{"compound": "O-precovered Ru(0001) (0.25 ML, hcp sites, 2×2)", "system": "surface Ru atom (bonded to H and 9 Ru, and to Ru of the adsorbate; 1.2 Å below the adsorbate-free surface's top heavy atom) beside intact adsorbed (benzene)(1,3-cyclohexadiene)ruthenium, adsorbed at an areal density of 0.99/nm²", "method": "RPBE ΔSCF on r2SCAN+rVV10 geometries", "remark": "its lab check passed, but had no case like this; partly dissociated, with a bond stretched by over 18%; at best metastable, as a reacted form is lower", "Ru 3d5/2 core-level binding energy (CLBE, Fermi-level reference, aligned to one measured peak) [eV]": 279.54, "ΔBE(Ru 3d5/2) vs. the substrate peak [eV]": -0.46}
{"compound": "clean (110) surface of RuAl", "system": "surface Ru atom (bonded to 6 Al and 4 Ru, and to 2 C of the adsorbate; 0.2 Å above the adsorbate-free surface's top heavy atom) beside intact adsorbed CoCp2, adsorbed at an areal density of 1.00/nm²", "method": "r2SCAN ΔSCF on r2SCAN+rVV10 geometries", "remark": "its lab check passed, but had no case like this; partly dissociated, with a bond stretched by over 18%; may be in another magnetic state; its calibration, in a metal, may not carry over; at best metastable, as a reacted form is lower", "Ru 3d5/2 core-level binding energy (CLBE, Fermi-level reference, aligned to one measured peak) [eV]": 279.01}